Simulation summary

- Ca3Ag2Cl8 (C2/m): PBEsol ΔSCF Stokes shift of the Ce³⁺ emission 0.23 eV
- yttrium borate (YBO3) (Cmcm): PBEsol ΔSCF Stokes shift of the Ce³⁺ emission 0.12 eV